CoCp2 adsorbed on fluorinated β-Ga2O3(010), with 2.9 terminal F and 8.7 bridging F per nm², not dissociated, surface concentration 0.73E14 cm-2 by r²SCAN+rVV10 (remark: the surface is metastable, as it has a lower form; a bond of the surface opens) → shortest C_ads–Ga_surf bond distance 2.05 angstrom, largest change in cobalt-carbon bond length on adsorption -0.086 angstrom, largest adsorption-induced change in C-C bond length 0.084 angstrom, largest change in carbon-hydrogen bond length on adsorption 0.020 angstrom